Hf₅AlC₂ in P6̄m2, no. 187 was studied in PET-OMAD-S (machine-learned potential), where its compression modulus equals 121 GPa.
Within DFT-PBEsol, Ti₂Ag₂NiCuZn₂ in P4̄m2, no. 115 is found to have a V/N of 14 Å^3/atom.